Computed values

CdZn5Te6 (P3m1) by Stillinger-Weber (force field) => cell volume per atom 29 Å³ per atom